underdense amorphous InGaZnO4 of density 5.24 g/cm³, O atom (bonded to 1 In, 1 Ga and 1 Zn; 3.04 Å from the defect) at an O vacancy (charge 0; the missing O was bonded to 1 In and 2 Zn; nearest metals In at 1.7 Å, Zn at 1.7 Å, Zn at 2.9 Å, Ga at 3.1 Å and Ga at 3.3 Å); LAK on r²SCAN geometries (remark: such values missed their lab check; a learned potential made the glass); quadrupole coupling C_Q of ¹⁷O: 3.79 MHz